DFT results

4H-SiC in P63mc, W on C's site, on the 2b site with 4 Si neighbours at a mean 1.88 Å; DD-RSH-CAM; nearest-neighbour W–C distance, charge state +3: 2.16 Å; tungsten displacement from the lattice site in the +3 charge state: 1.60 Å; nearest-neighbour W–C distance, charge state +2: 2.21 Å; tungsten displacement from the lattice site in the +2 charge state: 1.54 Å; nearest-neighbour W–Si distance, charge state +1: 2.23 Å; tungsten displacement from the lattice site in the +1 charge state: 1.12 Å